DFT results

HSE06 gives La at the Zr position adjacent to W at the Hf position in ordered Hf0.5Zr0.5O2 (Pc, monoclinic) (ferroelectric orthorhombic phase with alternating (001) planes of Hf and Zr, q = 0, S = 1/2, near-C1 symmetry) a net spin on all the Hf atoms of 0.01 electrons, a net spin on all the La atoms of 0.00 electrons, a net spin on all the O atoms of 0.21 electrons, a net spin on all the W atoms of 0.76 electrons and a net spin on all the Zr atoms of 0.03 electrons. HSE06 gives W at the Hf position in hafnia (Pca21, orthorhombic) (spin-3/2 center with charge -1 and roughly C1 symmetry) (remark: the electron may be partly the host's own) a net spin on all the Hf atoms of 0.14 electrons, a net spin on all the O atoms of 0.63 electrons and a net spin on all the W atoms of 2.24 electrons.